Simulation summary

When BiGa₂SbO₈ (Immm) is calculated with HISS+SOC, the electron band mass is 0.26 m_0.
We ran r²SCAN+D4 on MgLi₂Cl₂Br₂ (Cmmm) and found that its electron band mass is 0.34 m_0.
When Ca₄RbP₂As (P4/mmm) is calculated with LDA, the electron band mass is 0.49 m_0.
When AuAg₂LiNa₂C₆ (C2) is calculated with HISS (remark: doubtful), the electron band mass is 0.39 m_0.
When BiY₂SbTe₆ (Pm) is calculated with r2SCAN (remark: doubtful), the electron band mass is 0.60 m_0.
We ran r2SCAN on MgCaSe₂ (R-3m) and found that its electron band mass is 0.43 m_0.
When HfSr₂S₄ (Pbam) is calculated with MGGAC, the electron band mass is 0.65 m_0.
When AgCuGa2S2Te2 (C2) is calculated with HSE06, the electron band mass is 0.15 m_0.
We ran revTPSS on BaKOH (P4/nmm) and found that its electron band mass is 0.59 m_0.
When ordered Sc₀.₂₅In₀.₅Al₀.₂₅N (Amm2) is calculated with SCAN, the electron band mass is 0.21 m_0.
We ran PBEsol on CsRbPdH2 (R3m) and found that its electron band mass is 0.76 m_0.
We ran SCAN+rVV10 on Ag₂CaSe₂ (P-3m1) and found that its electron band mass is 0.13 m_0.